Relaxed structures from a DFT study of interstitial H near the interface of Al2O3 on In-terminated InAs(001)

They can include metastable forms and reference structures, such as a clean host or a free molecule. Learned potentials proposed many of the starting structures, and made any amorphous part.

A periodic cell (Al62As40H3In48O104, charge +1), relaxed in r2SCAN:
257
Lattice="12.2171 0 0 0 12.2171 0 -0.1269 -0.2775 28.9809" pbc="T T T"
In 3.273 5.376 0.022
In 2.667 0.162 0.316
In 11.918 9.202 0.385
In 6.192 2.872 0.519
In 8.968 6.128 0.54
In 6.287 8.77 0.551
In 9.127 11.903 0.562
As 1.377 4.165 1.446
As 4.428 7.292 1.625
As 4.415 1.458 1.839
As 1.487 10.543 1.778
As 10.737 1.282 1.887
As 10.746 7.437 1.942
As 7.572 4.507 2.016
As 7.437 10.589 2.005
In 0.096 5.805 3.236
In 3.028 8.929 3.235
In 9.19 2.903 3.337
In 2.891 2.999 3.323
In 5.943 5.99 3.419
In 9.133 9.004 3.355
In 0.032 12.028 3.442
In 5.91 12.14 3.441
As 1.516 7.418 4.808
As 1.508 1.399 4.914
As 7.583 1.403 4.853
As 4.447 4.433 4.915
As 10.721 4.413 4.852
As 7.561 7.504 4.865
As 4.465 10.474 4.863
As 10.645 10.52 4.905
In 9.118 5.943 6.336
In 6.043 2.906 6.397
In 12.163 2.882 6.437
In 12.173 8.931 6.368
In 6.067 9.024 6.415
In 3 12.041 6.415
In 9.085 12.062 6.399
In 2.989 5.981 6.47
As 4.543 1.348 7.93
As 10.603 1.374 7.935
As 7.588 4.441 7.896
As 10.625 7.433 7.918
As 1.455 10.506 7.896
As 1.456 4.417 7.963
As 4.573 7.487 7.957
As 7.57 10.553 7.959
In 9.097 8.975 9.445
In 3.049 9.059 9.428
In 12.137 12.033 9.418
In 3 2.875 9.451
In 9.079 2.915 9.456
In 6.079 5.926 9.49
In 12.103 5.89 9.493
In 6.063 12.085 9.519
As 1.522 7.454 10.846
As 10.63 10.518 10.95
As 1.432 1.355 10.963
As 7.577 1.434 11.039
As 4.551 4.351 10.991
As 7.598 7.455 11.02
As 4.507 10.583 11.034
As 10.585 4.364 11.075
In 2.986 5.929 12.405
In 0.043 8.984 12.352
In 6.034 8.987 12.515
In 9.127 12.073 12.479
In 2.981 -0.059 12.552
In 12.119 2.788 12.573
In 9.121 5.967 12.615
In 6.03 2.888 12.651
As 4.406 7.476 13.945
As 10.845 7.488 13.906
As 7.51 10.638 13.945
As 1.463 4.407 13.972
As 1.433 10.552 13.97
As 10.678 1.2 14.194
As 4.473 1.364 14.226
As 7.487 4.508 14.2
In 9.229 9.139 15.171
In 8.802 2.569 15.376
In 3.194 3.258 15.538
In 0.029 5.929 15.523
In 2.948 9.13 15.534
In 5.767 5.971 15.66
H 8.236 7.704 15.675
In 12.042 11.653 15.728
In 5.908 11.858 15.725
O 7.224 1.309 16.009
O 4.754 10.06 16.144
O 11.017 9.894 16.274
O 4.021 4.989 16.517
O 10.909 5.094 16.743
O 1.397 6.696 17.009
O 6.386 7.505 16.987
O 3.767 7.693 17.209
Al 5.172 8.739 17.246
O 1.182 0.08 17.254
O 8.327 9.788 17.286
O 2.394 2.616 17.37
O 8.947 2.645 17.429
O 1.733 9.627 17.484
Al 3.04 6.073 17.572
O 9.771 7.713 17.597
Al 7.975 8.043 17.59
Al 9.82 5.936 17.728
Al 7.281 1.349 17.777
O 11.479 1.819 17.846
O 8.168 5.326 17.801
O 6.027 0.071 17.948
Al 10.751 9.19 17.862
Al 0.941 1.689 17.974
Al 1.341 8.069 18.14
Al 1.859 11.14 18.4
O 8.673 0.451 18.468
Al 8.683 10.943 18.543
Al 8.237 3.774 18.566
O 5.749 9.62 18.616
Al 9.992 1.745 18.731
O 6.749 2.784 18.743
O 10.445 10.658 18.819
O 12.006 8.455 18.942
O 3.44 11.448 18.913
Al 2.951 3.157 18.976
O 2.618 4.896 18.982
Al 5.117 11.226 18.994
O 7.616 7.676 19.347
O 5.511 5.117 19.423
O 2.373 7.388 19.385
O 10.026 5.888 19.474
O 1.612 2.166 19.649
O 9.237 3.058 19.869
Al 6.363 6.503 19.879
O 0.793 11.545 19.905
Al 5.814 3.537 20.044
O 8.055 10.215 19.975
O 4.253 2.64 20.074
Al 6.585 9.161 20.209
Al 11.197 11.51 20.173
O 10.614 0.931 20.335
O 5.273 7.831 20.342
Al 1.94 5.732 20.446
O 0.208 6.16 20.373
O 11.56 3.386 20.606
Al 11.093 5.023 20.556
Al 11.64 7.797 20.574
Al 3.566 7.936 20.56
Al 9.015 6.628 20.789
O 5.553 10.787 20.775
O 9.909 8.14 21.001
Al 0.889 2.844 21.111
O 7.423 6.061 21.244
O 2.974 9.451 21.243
Al 1.525 -0.016 21.444
Al 10.097 2.387 21.389
Al 8.949 9.73 21.448
O 3.111 6.533 21.524
O 10.625 10.523 21.544
O 3.29 0.11 21.581
Al 4.244 1.642 21.609
O 6.686 3.569 21.592
O 5.942 1.081 21.669
O 1.726 4.301 21.656
O 10.025 5.49 21.859
O 7.374 8.8 21.94
Al 4.083 10.693 21.947
O 0.284 8.217 22.041
O 0.821 1.438 22.169
Al 6.626 11.731 22.218
O 8.769 1.655 22.349
Al 1.611 9.36 22.432
O 8.296 11.157 22.367
O 0.826 10.943 22.469
Al 7.084 2.166 22.634
Al 7.057 5.111 22.697
O 3.813 2.662 22.913
O 10.908 3.002 23.041
O 5.246 5.114 23.034
Al 4.07 6.4 22.966
Al 11.405 10.771 23.141
O 4.853 7.913 23.164
O 5.404 10.947 23.178
Al 1.442 4.715 23.428
O -0.011 5.655 23.399
Al 6.556 8.148 23.373
Al 8.987 0.187 23.483
O 10.852 0.226 23.53
O 8.415 4.288 23.54
Al 10.332 4.881 23.562
O 3.042 10.575 23.596
Al 12.04 1.735 23.703
Al 11.796 7.454 23.741
O 2.151 8.363 23.745
O 7.179 0.574 23.82
Al 4.755 3.662 23.932
O 7.19 6.58 23.936
H 2.022 7.429 23.972
O 2.795 5.793 24.117
O 6.323 2.829 24.219
O 11.484 9.341 24.17
O 1.081 3.243 24.327
O 10.221 6.699 24.254
Al 4.329 11.437 24.431
O 6.572 9.045 24.979
O 8.975 11.275 24.967
O 4.529 0.795 25.069
Al 2.751 9.41 25.081
Al 8.277 3.637 25.172
O 0.554 0.992 25.284
Al 6.487 1.279 25.36
O 9.97 4.262 25.436
O 0.443 7.509 25.359
O 4.38 4.42 25.547
Al 7.484 10.475 25.509
Al 7.123 6.338 25.698
Al 3.609 6.109 25.82
O 3.454 7.948 25.849
O 4.283 10.265 25.756
O 8.161 2.018 25.924
Al 1.294 2.536 25.924
O 1.462 10.285 25.889
Al 10.165 6.785 25.992
Al 12.067 9.157 26.037
Al 5.141 8.499 26.118
O 7.135 4.605 26.169
O 6.461 11.753 26.216
O 5.486 6.741 26.266
Al 0.637 11.808 26.398
O 8.486 7.039 26.51
O 11.422 10.822 26.478
Al 9.73 11.033 26.601
Al 4.086 1.382 26.679
O 10.495 8.388 26.665
O 5.652 2.205 26.82
O 2.733 2.351 26.81
Al 5.566 3.983 26.769
Al 10.877 4.113 26.938
Al 0.77 6.741 26.92
O 11.426 5.819 26.986
O 8.305 9.969 26.964
O 0.177 3.226 27.073
O 2.34 5.846 27.11
Al 5.167 10.981 27.151
O 9.588 0.192 27.639
Al 8.775 1.74 27.586
O 0.651 8.306 27.725
Al 9.001 8.544 27.707
O 5.511 9.351 27.698
O 4.065 -0.051 27.765
O 0.938 0.359 27.996
O 10.054 2.896 27.954
H 9.289 5.118 28.029
O 4.995 4.249 28.407
In 11.935 2.034 28.813
O 9.969 9.784 28.818
O 7.621 1.414 28.853
O 7.986 7.716 28.949

A periodic cell (Al62As40H3In48O104, charge +1), relaxed in r2SCAN:
257
Lattice="12.2171 0 0 0 12.2171 0 -0.1269 -0.2775 28.9809" pbc="T T T"
In 3.23 5.431 0.025
In 2.645 0.155 0.3
In 6.254 8.743 0.406
In 11.987 9.005 0.52
In 6.119 2.982 0.596
In 8.965 6.145 0.578
In 9.278 11.774 0.654
As 1.351 4.198 1.47
As 4.42 7.317 1.61
As 4.366 1.473 1.828
As 1.465 10.562 1.798
As 10.728 1.308 1.926
As 7.378 10.568 1.926
As 7.546 4.572 2.075
As 10.652 7.42 2.094
In 3.013 8.95 3.219
In 9.134 2.908 3.349
In 2.848 2.995 3.329
In 0.06 5.79 3.287
In 5.905 6.049 3.446
In 9.023 9.034 3.395
In 5.892 12.143 3.389
In 0.022 12.041 3.467
As 7.538 1.396 4.847
As 1.503 7.433 4.804
As 1.485 1.41 4.944
As 4.412 4.447 4.904
As 10.682 4.392 4.883
As 7.506 7.527 4.929
As 4.456 10.49 4.852
As 10.602 10.535 4.901
In 9.09 5.947 6.345
In 6.006 2.916 6.382
In 12.14 8.94 6.351
In 6.019 9.057 6.449
In 2.99 12.045 6.412
In 9.059 12.077 6.4
In 12.133 2.88 6.464
In 2.964 5.992 6.467
As 4.519 1.361 7.931
As 7.551 4.444 7.893
As 10.597 7.447 7.914
As 1.427 10.513 7.882
As 10.57 1.376 7.952
As 1.432 4.432 7.964
As 4.536 7.495 7.97
As 7.545 10.576 7.971
In 2.977 2.891 9.445
In 9.069 8.987 9.441
In 3.01 9.07 9.424
In 12.115 12.033 9.415
In 9.048 2.93 9.453
In 6.052 5.935 9.489
In 12.076 5.905 9.483
In 6.038 12.106 9.52
As 1.488 7.465 10.843
As 10.607 10.521 10.949
As 1.409 1.37 10.95
As 7.553 1.451 11.039
As 4.523 4.365 10.995
As 7.571 7.465 11.019
As 4.478 10.595 11.021
As 10.559 4.38 11.065
In 2.947 5.94 12.398
In 0.016 8.987 12.353
In 2.965 -0.039 12.532
In 5.995 8.997 12.502
In 9.105 12.084 12.462
In 12.096 2.804 12.554
In 6.011 2.902 12.644
In 9.113 5.99 12.606
As 4.357 7.495 13.94
As 10.833 7.493 13.922
As 1.406 10.582 13.941
As 7.491 10.64 13.919
As 1.43 4.415 13.971
As 10.657 1.216 14.172
As 4.468 1.362 14.211
As 7.483 4.523 14.182
In 9.215 9.165 15.164
In 8.791 2.583 15.361
In 3.185 3.254 15.499
In 0.015 5.932 15.547
In 2.91 9.173 15.516
In 5.76 5.987 15.605
H 8.243 7.718 15.679
In 12.022 11.679 15.702
In 5.915 11.858 15.708
O 7.219 1.329 15.994
O 4.732 10.061 16.122
O 11.004 9.913 16.255
O 4.028 4.985 16.473
O 10.924 5.145 16.824
O 6.364 7.522 16.926
O 1.4 6.679 17.032
O 1.188 0.113 17.203
Al 5.14 8.737 17.224
O 8.258 9.84 17.236
O 2.386 2.665 17.348
O 3.73 7.699 17.261
O 8.96 2.662 17.416
O 1.655 9.623 17.436
Al 3.053 6.054 17.524
O 9.744 7.771 17.613
Al 7.94 8.093 17.558
Al 7.282 1.364 17.76
O 11.488 1.833 17.843
Al 9.823 6.002 17.781
Al 10.79 9.199 17.847
O 6.03 0.081 17.915
O 8.195 5.361 17.867
Al 0.952 1.712 17.959
Al 1.362 8.064 18.151
Al 1.834 11.145 18.337
O 8.674 0.469 18.453
Al 8.677 10.957 18.509
Al 8.261 3.786 18.559
O 5.716 9.602 18.601
Al 10 1.757 18.719
O 6.771 2.803 18.734
O 10.442 10.668 18.776
O 3.438 11.364 18.791
Al 2.954 3.209 18.948
O 12.003 8.432 18.95
Al 5.113 11.226 18.936
O 2.66 4.956 18.987
O 7.556 7.739 19.297
O 5.533 5.165 19.405
O 10.084 5.976 19.53
O 2.332 7.469 19.48
O 1.626 2.214 19.625
O 0.789 11.573 19.841
O 9.282 3.102 19.865
Al 6.39 6.537 19.882
O 8.056 10.226 19.945
O 4.274 2.71 20.022
Al 5.834 3.586 20.013
Al 11.198 11.517 20.13
Al 6.58 9.179 20.179
O 10.601 0.93 20.32
O 0.241 6.101 20.36
O 5.29 7.845 20.435
Al 11.119 4.977 20.538
Al 1.983 5.765 20.477
Al 11.604 7.703 20.544
O 11.59 3.35 20.638
Al 3.585 7.985 20.586
O 5.558 10.841 20.715
Al 9.077 6.593 20.9
O 9.902 8.136 21.047
Al 0.935 2.838 21.121
O 7.463 6.055 21.228
O 3.294 0.226 21.26
O 3.008 9.519 21.267
Al 1.541 -0.026 21.408
Al 10.12 2.372 21.394
Al 8.927 9.73 21.421
Al 4.261 1.699 21.527
O 10.595 10.523 21.486
O 5.936 1.079 21.641
O 6.689 3.572 21.573
O 3.123 6.602 21.588
O 1.769 4.3 21.668
Al 4.058 10.884 21.815
O 10.116 5.469 21.897
O 7.351 8.807 21.916
O 0.276 8.074 22.05
O 0.833 1.41 22.159
Al 6.597 11.718 22.223
O 8.768 1.66 22.34
Al 1.536 9.262 22.287
O 0.78 10.864 22.321
O 8.276 11.15 22.352
Al 7.073 2.156 22.606
Al 7.074 5.106 22.688
O 3.859 2.658 22.884
O 5.272 5.127 23.036
Al 4.063 6.407 23.043
O 10.928 2.973 23.062
Al 11.386 10.77 23.058
O 5.324 10.896 23.117
Al 6.578 8.135 23.362
O 2.924 11.379 23.428
Al 8.959 0.19 23.451
O 10.842 0.2 23.502
O 8.444 4.285 23.514
Al 1.515 4.659 23.46
O 0.072 5.611 23.521
O 4.854 7.875 23.457
Al 10.369 4.825 23.6
Al 12.07 1.706 23.708
O 7.134 0.568 23.782
Al 11.923 7.388 23.766
O 2.209 8.975 23.788
H 2.459 10.566 23.751
Al 4.793 3.652 23.918
O 7.274 6.579 23.891
O 2.849 5.691 24.143
O 11.43 9.333 24.108
O 6.385 2.843 24.214
O 1.123 3.167 24.321
O 10.332 6.715 24.294
Al 4.34 11.434 24.444
O 6.62 9.031 24.935
O 8.879 11.343 24.954
O 4.6 0.793 25.087
Al 8.239 3.591 25.131
O 0.547 0.945 25.301
Al 6.479 1.243 25.366
O 9.952 4.216 25.411
O 0.651 7.719 25.504
Al 2.212 8.872 25.471
Al 7.468 10.421 25.537
O 4.411 4.301 25.554
O 4.148 10.151 25.631
Al 7.152 6.336 25.663
Al 3.618 5.948 25.83
O 8.159 1.982 25.941
Al 1.318 2.483 25.936
Al 5.036 8.435 25.858
Al 11.825 9.307 25.873
Al 10.171 6.746 26.017
O 3.372 7.747 26.033
O 5.483 6.69 26.113
O 7.165 4.6 26.169
O 1.285 10.197 26.174
O 6.397 11.66 26.199
O 11.26 10.944 26.347
O 8.512 7.079 26.474
Al 0.55 11.825 26.485
Al 9.606 11.238 26.564
Al 4.119 1.335 26.703
O 5.672 2.174 26.844
Al 5.606 3.945 26.786
O 10.629 8.317 26.761
O 2.722 2.238 26.856
Al 10.893 4.063 26.885
O 11.464 5.758 26.856
O 2.316 5.593 27.047
Al 0.813 6.617 27.015
O 8.397 9.977 26.956
Al 5.048 10.847 27.047
O 0.176 3.174 27.057
O 5.48 9.234 27.533
O 4.016 -0.151 27.725
Al 8.715 1.817 27.664
Al 9.08 8.572 27.749
O 9.493 0.24 27.752
O 10.052 2.933 27.964
O 0.838 0.352 28.069
H 9.371 5.215 28.056
O 0.925 7.703 28.322
O 4.98 4.286 28.393
O 7.566 1.624 28.921
In 11.925 2.093 28.868
O 8.008 7.731 28.927
O 10.073 9.699 28.891

A periodic cell (Al62As40H3In48O104, charge -1), relaxed in r2SCAN:
257
Lattice="12.2171 0 0 0 12.2171 0 -0.1269 -0.2775 28.9809" pbc="T T T"
O 10.078 10.058 0.032
In 2.692 0.223 0.32
In 11.9 9.015 0.419
In 8.917 6.137 0.548
In 6.274 8.746 0.507
In 6.143 3.022 0.592
In 9.182 11.889 0.622
As 1.39 4.229 1.415
As 4.408 7.319 1.632
As 1.427 10.579 1.718
As 10.708 1.373 1.885
As 4.401 1.516 1.872
As 7.375 10.621 1.988
As 7.524 4.589 2.133
As 10.614 7.426 2.054
In 0.061 5.818 3.215
In 2.963 8.979 3.177
In 2.834 3.033 3.321
In 9.136 2.943 3.375
In 9.034 9.059 3.381
In 0 12.064 3.401
In 5.876 12.162 3.446
In 5.874 6.058 3.484
As 1.481 7.451 4.791
As 1.453 1.429 4.92
As 7.54 1.422 4.88
As 10.698 4.439 4.877
As 4.38 4.463 4.944
As 7.497 7.562 4.931
As 4.41 10.496 4.859
As 10.606 10.568 4.895
In 9.084 5.976 6.341
In 12.136 8.968 6.347
In 5.996 2.938 6.407
In 2.953 12.067 6.406
In 9.053 12.088 6.418
In 12.119 2.905 6.463
In 2.929 6.022 6.486
In 5.996 9.077 6.455
As 4.493 1.372 7.935
As 7.552 4.47 7.905
As 10.592 7.473 7.917
As 1.414 10.534 7.903
As 10.561 1.399 7.967
As 1.405 4.453 7.99
As 4.517 7.517 7.989
As 7.525 10.592 7.99
In 12.102 12.058 9.441
In 2.952 2.895 9.462
In 9.036 2.948 9.481
In 12.058 5.942 9.517
In 6.046 5.955 9.503
In 9.064 9.002 9.455
In 2.998 9.091 9.459
In 6.005 12.121 9.543
As 1.469 7.501 10.887
As 1.4 1.376 10.99
As 4.511 4.373 10.989
As 7.575 7.476 11.035
As 10.602 10.533 10.967
As 7.521 1.469 11.057
As 10.546 4.405 11.096
As 4.455 10.618 11.067
In 2.949 5.948 12.408
In 0.035 9.058 12.428
In 6.002 9.008 12.521
In 9.076 12.087 12.468
In 2.903 -0.062 12.62
In 12.092 2.832 12.591
In 5.97 2.918 12.677
In 9.094 6 12.662
As 4.354 7.509 13.933
As 10.862 7.494 13.941
As 1.467 4.416 14.003
As 7.493 10.64 13.954
As 1.342 10.633 14.098
As 10.62 1.234 14.157
As 7.41 4.56 14.213
As 4.417 1.393 14.254
In 9.253 9.167 15.18
In 8.736 2.598 15.323
In 3.167 3.279 15.636
In 0.083 5.955 15.584
In 2.907 9.13 15.578
In 5.662 6.009 15.693
H 8.247 7.708 15.663
In 5.853 11.857 15.716
In 11.92 11.831 15.905
O 7.187 1.316 15.978
O 4.739 10.052 16.137
O 11.039 9.937 16.285
O 3.991 5.001 16.596
O 10.904 5.065 16.696
O 6.399 7.504 16.992
O 1.405 6.675 17.111
O 3.8 7.675 17.146
O 1.308 0.041 17.248
O 8.344 9.773 17.234
Al 5.181 8.744 17.259
O 2.329 2.61 17.425
O 8.994 2.664 17.362
O 9.828 7.701 17.549
Al 8.015 8.027 17.538
O 1.779 9.569 17.522
O 11.451 1.481 17.645
Al 7.231 1.319 17.742
Al 9.832 5.912 17.698
Al 3.067 6.095 17.739
O 8.172 5.311 17.773
O 5.97 0.083 17.925
Al 10.823 9.162 17.856
Al 0.925 1.607 18.003
Al 1.406 8.037 18.257
O 8.652 0.418 18.364
Al 1.913 11.089 18.404
Al 8.215 3.742 18.514
Al 8.707 10.913 18.497
Al 9.982 1.688 18.612
O 5.835 9.663 18.564
O 6.715 2.766 18.667
O 10.463 10.635 18.788
O 12.053 8.472 18.984
Al 5.144 11.215 19.019
O 3.469 11.414 18.964
Al 2.834 3.092 19.082
O 2.6 4.832 19.056
O 7.704 7.654 19.303
O 5.535 5.085 19.354
O 10.028 5.877 19.435
O 2.55 7.31 19.388
O 1.491 2.071 19.676
O 9.142 2.927 19.798
Al 6.416 6.466 19.778
O 8.082 10.209 19.936
O 0.824 11.466 19.871
Al 5.784 3.505 20.004
O 4.218 2.594 20.092
O 5.318 7.795 20.127
Al 11.242 11.472 20.131
O 10.642 0.897 20.215
O 11.526 3.44 20.161
Al 6.621 9.134 20.165
O 0.244 6.22 20.373
Al 11.146 5.061 20.499
Al 1.935 5.661 20.515
Al 11.662 7.837 20.632
Al 9.03 6.675 20.711
Al 3.702 7.84 20.757
O 5.591 10.718 20.782
O 9.918 8.183 20.947
Al 10.079 2.329 21.228
Al 0.58 2.744 21.163
O 7.452 6.078 21.186
O 2.963 9.391 21.239
Al 1.638 -0.142 21.387
Al 8.96 9.746 21.421
O 6.725 3.566 21.515
O 10.646 10.538 21.521
O 3.389 -0.011 21.62
O 5.974 1.057 21.591
Al 4.248 1.582 21.63
O 1.552 4.197 21.619
O 3.073 6.441 21.611
O 10.118 5.598 21.827
O 7.389 8.818 21.911
Al 4.141 10.542 21.964
O 1.026 1.29 22.133
O 0.304 8.269 22.059
Al 6.615 11.718 22.216
O 8.311 11.201 22.31
O 8.83 1.738 22.382
O 11.312 2.734 22.491
O 0.889 10.893 22.465
Al 7.089 2.167 22.555
Al 7.033 5.174 22.649
Al 1.711 9.31 22.559
O 4.801 8.022 22.666
O 3.91 2.612 22.947
O 5.245 5.129 22.892
Al 4.03 6.427 23.111
Al 11.465 10.762 23.092
O 5.406 10.934 23.201
Al 6.454 8.194 23.305
Al 9.001 0.214 23.441
Al 1.357 4.583 23.382
O 10.882 0.194 23.526
O 8.473 4.503 23.477
O -0.009 5.65 23.507
Al -0.018 1.576 23.595
Al 10.287 5.277 23.603
O 3.054 10.377 23.634
O 7.168 0.608 23.751
Al 0.011 7.504 23.836
Al 4.799 3.736 23.887
O 1.826 8.242 23.932
O 2.711 5.49 24.048
O 7.116 6.673 23.954
O 6.436 2.917 24.145
O 11.512 9.416 24.216
O 0.985 3.1 24.265
O 10.376 6.937 24.314
Al 4.281 11.357 24.451
H 4.634 6.708 24.608
O 6.468 9.081 24.943
O 8.908 11.33 24.919
O 4.53 0.739 25.046
Al 8.281 3.671 25.035
O 0.697 0.857 25.236
O 10.066 4.168 25.218
Al 2.658 9.244 25.177
Al 6.512 1.307 25.306
O 4.492 4.466 25.524
Al 7.451 10.451 25.499
Al 3.479 6.037 25.616
O 0.301 7.559 25.713
Al 7.278 6.476 25.763
O 4.196 10.263 25.831
O 8.192 2.05 25.856
Al 1.317 2.456 25.861
Al 11.964 9.319 25.944
O 7.252 4.684 26.119
Al 10.453 6.973 26.062
O 3.456 7.9 26.051
O 1.402 10.184 26.085
O 6.476 11.766 26.203
Al 5.149 8.466 26.28
O 8.734 7.156 26.497
O 11.349 10.96 26.452
Al 9.659 11.205 26.53
Al 0.658 11.805 26.464
Al 4.126 1.448 26.618
O 5.685 2.276 26.695
Al 5.672 4.075 26.743
O 5.869 6.936 26.683
O 2.755 2.389 26.752
Al 10.899 4.038 26.756
O 8.404 9.967 26.898
O 0.171 3.134 26.98
O 2.325 5.655 26.982
O 11.39 5.714 27.012
O 10.731 8.478 27.03
Al 0.783 6.576 27.13
Al 5.138 11.056 27.134
Al 8.71 1.838 27.57
O 9.456 0.246 27.682
O 4.086 0.058 27.771
Al 9.059 8.605 27.79
O 5.524 9.484 27.765
O 10.05 2.946 27.87
O 0.932 0.4 28.03
H 9.058 5.056 28.059
O 5.024 4.28 28.379
O 0.937 7.499 28.561
O 7.552 1.648 28.837
In 11.927 2.121 28.805
In 3.148 5.209 28.91
O 8.001 7.758 28.968
